formula & symmetry & functional & result & lab value \\
\hline
brookite titania & - & r²SCAN with independent particles and HSE06's gap & constringence 19.4; spread of the absorption onset energy E_onset between polarisations 0.31 eV; high-frequency dielectric constant ε∞ in the independent-particle approximation 5.56; photovoltaic efficiency limit for an absorber thickness of 500 nm 0.0 %; optical absorption coefficient α at 589 nm 0.00 per μm & TiO2 (rutile, P42/mnm): electronic permittivity 7.37 (weighted mean over directions) \\
ilmenite-type calcium tin oxide & - & r²SCAN with independent particles and HSE06's gap & constringence 42.4; spread of the absorption onset energy E_onset between polarisations 0.05 eV; high-frequency dielectric constant ε∞ in the independent-particle approximation 3.40; photovoltaic efficiency limit for an absorber thickness of 500 nm 0.0 %; optical absorption coefficient α at 589 nm 0.00 per μm & - \\
BiOF & Pbcm & r²SCAN with independent particles and HSE06's gap & constringence 29.1; spread of the absorption onset energy E_onset between polarisations 0.94 eV; high-frequency dielectric constant ε∞ in the independent-particle approximation 4.46; photovoltaic efficiency limit for an absorber thickness of 500 nm 0.0 %; optical absorption coefficient α at 589 nm 0.00 per μm & - \\
Sr3Y2Ge3O12 garnet & - & r²SCAN with independent particles and HSE06's gap & constringence 51.4; spread of the absorption onset energy E_onset between polarisations 0.00 eV; high-frequency dielectric constant ε∞ in the independent-particle approximation 3.18; photovoltaic efficiency limit for an absorber thickness of 500 nm 0.0 %; optical absorption coefficient α at 589 nm 0.00 per μm & - \\
gamma-magnesium dihydride & No. 60 & r²SCAN with independent particles and HSE06's gap & constringence 24.6; spread of the absorption onset energy E_onset between polarisations 0.49 eV; high-frequency dielectric constant ε∞ in the independent-particle approximation 3.50; photovoltaic efficiency limit for an absorber thickness of 500 nm 0.0 %; optical absorption coefficient α at 589 nm 0.00 per μm & - \\
ilmenite-type zinc metagermanate & No. 148 & r²SCAN with independent particles and HSE06's gap & constringence 48.4; spread of the absorption onset energy E_onset between polarisations 0.02 eV; high-frequency dielectric constant ε∞ in the independent-particle approximation 3.66; photovoltaic efficiency limit for an absorber thickness of 500 nm 0.0 %; optical absorption coefficient α at 589 nm 0.00 per μm & - \\
LaGaOS2 & Pbcm & r²SCAN with independent particles and HSE06's gap & constringence 16.4; spread of the absorption onset energy E_onset between polarisations 0.48 eV; high-frequency dielectric constant ε∞ in the independent-particle approximation 5.90; photovoltaic efficiency limit for an absorber thickness of 500 nm 2.2 %; optical absorption coefficient α at 589 nm 0.00 per μm & - \\
CdTi(BO3)2 & No. 148 & r²SCAN with independent particles and HSE06's gap & constringence 27.0; spread of the absorption onset energy E_onset between polarisations 0.04 eV; high-frequency dielectric constant ε∞ in the independent-particle approximation 3.90; photovoltaic efficiency limit for an absorber thickness of 500 nm 0.0 %; optical absorption coefficient α at 589 nm 0.00 per μm & - \\
Cs4KLiGa2F12 & No. 166 & r²SCAN with independent particles and HSE06's gap & constringence 95.1; spread of the absorption onset energy E_onset between polarisations 0.09 eV; high-frequency dielectric constant ε∞ in the independent-particle approximation 2.20; photovoltaic efficiency limit for an absorber thickness of 500 nm 0.0 %; optical absorption coefficient α at 589 nm 0.00 per μm & - \\
Cs2NiO2 & No. 139 & r²SCAN+U with independent particles and r²SCAN+U's gap & constringence 7.6; spread of the absorption onset energy E_onset between polarisations 0.06 eV; high-frequency dielectric constant ε∞ in the independent-particle approximation 3.50; optical absorption coefficient α at 589 nm 0.00 per μm; photovoltaic efficiency limit for an absorber thickness of 50 nm 2.4 % & - \\
Pb3(BO3)2 & No. 12 & r²SCAN with independent particles and HSE06's gap & constringence 22.3; spread of the absorption onset energy E_onset between polarisations 0.26 eV; high-frequency dielectric constant ε∞ in the independent-particle approximation 4.05; photovoltaic efficiency limit for an absorber thickness of 500 nm 0.0 %; optical absorption coefficient α at 589 nm 0.00 per μm & - \\
B-tantalum(V) oxide & No. 15 & r²SCAN with independent particles and HSE06's gap & constringence 28.3; spread of the absorption onset energy E_onset between polarisations 0.06 eV; high-frequency dielectric constant ε∞ in the independent-particle approximation 4.75; photovoltaic efficiency limit for an absorber thickness of 500 nm 0.0 %; optical absorption coefficient α at 589 nm 0.00 per μm & Ta2O5 (phase not stated): electronic permittivity 4.84 (from refractive index squared) \\
Sn2O3 & R-3 & r²SCAN with independent particles and HSE06's gap & constringence 16.1; spread of the absorption onset energy E_onset between polarisations 0.59 eV; high-frequency dielectric constant ε∞ in the independent-particle approximation 3.78; photovoltaic efficiency limit for an absorber thickness of 500 nm 1.0 %; optical absorption coefficient α at 589 nm 0.00 per μm & - \\
Mg3MoO6 & R-3 & an independent-particle absorption spectrum (r²SCAN, shifted to HSE06's gap) & constringence 15.2; IPA birefringence Δn(0) in the static limit 0.025; spread of the absorption onset energy E_onset between polarisations 0.00 eV; n(0) (IPA) 2.12; high-frequency dielectric constant ε∞ in the independent-particle approximation 4.49; photovoltaic efficiency limit for an absorber thickness of 50 nm 0.0 % & - \\
Rh2O3(II)-type aluminium oxide & - & r²SCAN with independent particles and HSE06's gap & constringence 88.6; spread of the absorption onset energy E_onset between polarisations 0.18 eV; high-frequency dielectric constant ε∞ in the independent-particle approximation 3.03; photovoltaic efficiency limit for an absorber thickness of 500 nm 0.0 %; optical absorption coefficient α at 589 nm 0.00 per μm & Al2O3 (phase not stated): electronic permittivity 3.1 \\
CaZrGeO5 & No. 2 & r²SCAN with independent particles and HSE06's gap & constringence 44.0; spread of the absorption onset energy E_onset between polarisations 0.62 eV; high-frequency dielectric constant ε∞ in the independent-particle approximation 3.43; photovoltaic efficiency limit for an absorber thickness of 500 nm 0.0 %; optical absorption coefficient α at 589 nm 0.00 per μm & - \\
SrCaYBiO6 & No. 2 & r²SCAN with independent particles and HSE06's gap & constringence 24.6; spread of the absorption onset energy E_onset between polarisations 0.04 eV; high-frequency dielectric constant ε∞ in the independent-particle approximation 3.92; photovoltaic efficiency limit for an absorber thickness of 500 nm 0.0 %; optical absorption coefficient α at 589 nm 0.00 per μm & - \\
BeAl2SiN4 & No. 121 & r²SCAN+rVV10 with independent particles and HSE06's gap & constringence 47.9; spread of the absorption onset energy E_onset between polarisations 0.15 eV; high-frequency dielectric constant ε∞ in the independent-particle approximation 4.09; photovoltaic efficiency limit for an absorber thickness of 500 nm 0.0 %; optical absorption coefficient α at 589 nm 0.00 per μm & - \\
Ba3SiO5 (tribarium silicate) & No. 140 & r²SCAN with independent particles and HSE06's gap & constringence 46.9; spread of the absorption onset energy E_onset between polarisations 0.13 eV; high-frequency dielectric constant ε∞ in the independent-particle approximation 3.40; photovoltaic efficiency limit for an absorber thickness of 500 nm 0.0 %; optical absorption coefficient α at 589 nm 0.00 per μm & - \\
ZnAl2Se4 (zinc aluminum selenide) & No. 82 & an independent-particle absorption spectrum (r²SCAN+rVV10, shifted to G0W0's gap) & constringence 21.0; photon energy at which the absorption coefficient reaches 1 μm⁻¹ 4.00 eV; IPA birefringence Δn(0) in the static limit 0.001; spread of the absorption onset energy E_onset between polarisations 0.03 eV; n(0) (IPA) 2.31; high-frequency dielectric constant ε∞ in the independent-particle approximation 5.35 & - \\
InSbBr6 & No. 5 & r²SCAN+rVV10 with independent particles and HSE06's gap & constringence 11.6; spread of the absorption onset energy E_onset between polarisations 0.00 eV; high-frequency dielectric constant ε∞ in the independent-particle approximation 4.87; photovoltaic efficiency limit for an absorber thickness of 500 nm 1.4 %; optical absorption coefficient α at 589 nm 0.00 per μm & - \\
Ga2TiO5 & No. 63 & r²SCAN+rVV10 with independent particles and HSE06's gap & constringence 30.6; spread of the absorption onset energy E_onset between polarisations 0.06 eV; high-frequency dielectric constant ε∞ in the independent-particle approximation 4.03; photovoltaic efficiency limit for an absorber thickness of 500 nm 0.0 %; optical absorption coefficient α at 589 nm 0.00 per μm & - \\
YMoO3 & No. 62 & r²SCAN+U with independent particles and r²SCAN+U's gap & constringence 20.5; spread of the absorption onset energy E_onset between polarisations 0.09 eV; high-frequency dielectric constant ε∞ in the independent-particle approximation 4.97; optical absorption coefficient α at 589 nm 0.00 per μm; photovoltaic efficiency limit for an absorber thickness of 100 nm 1.0 % & - \\
La4Ti3O12 & No. 148 & r²SCAN with independent particles and HSE06's gap & constringence 28.2; spread of the absorption onset energy E_onset between polarisations 0.03 eV; high-frequency dielectric constant ε∞ in the independent-particle approximation 5.00; photovoltaic efficiency limit for an absorber thickness of 500 nm 0.0 %; optical absorption coefficient α at 589 nm 0.00 per μm & - \\
Sc2WO6 & P42/mnm & r²SCAN with independent particles and HSE06's gap & constringence 22.3; spread of the absorption onset energy E_onset between polarisations 0.01 eV; high-frequency dielectric constant ε∞ in the independent-particle approximation 4.83; photovoltaic efficiency limit for an absorber thickness of 500 nm 0.0 %; optical absorption coefficient α at 589 nm 0.00 per μm & - \\
InAlO3 & No. 194 & r²SCAN+rVV10 with independent particles and HSE06's gap & constringence 45.0; spread of the absorption onset energy E_onset between polarisations 0.69 eV; high-frequency dielectric constant ε∞ in the independent-particle approximation 3.41; photovoltaic efficiency limit for an absorber thickness of 500 nm 0.0 %; optical absorption coefficient α at 589 nm 0.00 per μm & - \\
rock-salt magnesium sulphide & - & an independent-particle absorption spectrum (r²SCAN+rVV10, shifted to G0W0's gap) & constringence 31.1; IPA birefringence Δn(0) in the static limit 0.000; spread of the absorption onset energy E_onset between polarisations 0.00 eV; n(0) (IPA) 2.16; high-frequency dielectric constant ε∞ in the independent-particle approximation 4.68; calculated absorption onset offset E_onset − Eg 0.96 eV & refractive index 2.271 (at 589 nm, 298 K), electronic permittivity 5.11 (rock-salt) \\
tetragonal lithium indate & - & r²SCAN with independent particles and HSE06's gap & constringence 33.7; spread of the absorption onset energy E_onset between polarisations 0.06 eV; high-frequency dielectric constant ε∞ in the independent-particle approximation 3.65; photovoltaic efficiency limit for an absorber thickness of 500 nm 0.0 %; optical absorption coefficient α at 589 nm 0.00 per μm & - \\
BaAl(BO3)F2 & P-62c & r²SCAN with independent particles and HSE06's gap & constringence 82.8; spread of the absorption onset energy E_onset between polarisations 0.06 eV; high-frequency dielectric constant ε∞ in the independent-particle approximation 2.61; photovoltaic efficiency limit for an absorber thickness of 500 nm 0.0 %; optical absorption coefficient α at 589 nm 0.00 per μm & - \\
hexagonal perovskite RbMgH3 & P63/mmc & r²SCAN with independent particles and HSE06's gap & constringence 24.6; spread of the absorption onset energy E_onset between polarisations 0.61 eV; high-frequency dielectric constant ε∞ in the independent-particle approximation 3.19; photovoltaic efficiency limit for an absorber thickness of 500 nm 0.0 %; optical absorption coefficient α at 589 nm 0.00 per μm & - \\
YScO2(O2) & No. 8 & r²SCAN with independent particles and HSE06's gap & constringence 43.6; spread of the absorption onset energy E_onset between polarisations 0.02 eV; high-frequency dielectric constant ε∞ in the independent-particle approximation 3.83; photovoltaic efficiency limit for an absorber thickness of 500 nm 0.0 %; optical absorption coefficient α at 589 nm 0.00 per μm & - \\
MgMo2O4 & No. 227 & r²SCAN+U with independent particles and r²SCAN+U's gap & constringence 21.8; high-frequency dielectric constant ε∞ in the independent-particle approximation 4.57; optical absorption coefficient α at 589 nm 0.00 per μm; photovoltaic efficiency limit for an absorber thickness of 50 nm 0.2 % & - \\